First-principles data

Q: What does r2SCAN+rVV10 give for BaSrNBr (space group R-3m)?
A: The mean atomic volume is 26.3 Å³/atom.

Task: estimate the HSE06 result for HfV3O9 (space group Ama2).
Answer: mean atomic volume 19.1 Å³/atom

Task: estimate the HSE06 result for BaCaMgP2 (space group P3m1, No. 156).
Answer: theoretical E_gap 2.10 eV

Q: What does r2SCAN+U give for cupric chromate (space group Cmcm, No. 63)?
A: The E_f is -1.36 eV atom⁻¹.

Task: estimate the rev-vdW-DF2 result for SiBrCl2 (space group P21/c, No. 14).
Answer: mass per unit volume 2.40 g/cc and energy relative to the most stable decomposition products 23 meV atom⁻¹

Task: estimate the r2SCAN result for TaRu5Si4 (space group P4/mmm).
Answer: mass per unit volume 10.20 g/cc, energy relative to the most stable decomposition products 18 meV atom⁻¹, atomization energy per atom 6.43 eV atom⁻¹ and electronic density of states at the Fermi level N(E_F) 0.35 per eV per atom

Task: estimate the diffusion Monte Carlo on cohesion (with LDA's fixed nodes) result for shirokshinite (KNaMg2Si4O10F2).
Answer: E_coh (DMC) 5.81 eV atom⁻¹

Q: What does r2SCAN give for Er3NiSi3 (space group C2/m) (remark: 4f moments left out)?
A: The net spin moment is 0.00 μB/atom.

Q: What does r2SCAN give for MnFeAl (103) (space group P4/nmm, No. 129)?
A: The electron work function is 4.64 eV.

Q: What does r2SCAN give for hexagonal barium cobaltate (10-10)?
A: The surface energy γ is 0.66 J/m2.

Task: estimate the HSE06 result for Ba4FeNbO8 (space group P21/c, No. 14) (remark: the magnetic order is undecided).
Answer: net spin moment 0.00 μB/atom

Task: estimate the AFQMC on cohesion (with the RPA's size correction) result for cadmium carbodiimide (space group R-3m, No. 166).
Answer: AFQMC cohesive energy 4.522 eV atom⁻¹ and proportion of the cohesion energy arising from correlation effects 44 %

Q: What does HSE06 give for Mn3Nb6O11 (space group P-3m1, No. 164)?
A: The theoretical E_g^dir is 1.67 eV.

Q: What does r2SCAN give for GaRuO4 (space group Cmmm, No. 65)?
A: The net spin moment is 0.00 μB/atom.

Q: What does r2SCAN give for Ti5MoN6 (space group C2/m, No. 12)?
A: The elastic shear modulus is 181 GPa and the modulus of elasticity in tension is 454 GPa.

Q: What does r2SCAN give for Sc3Co2 (space group C2/m, No. 12)?
A: The E_f is -0.13 eV atom⁻¹.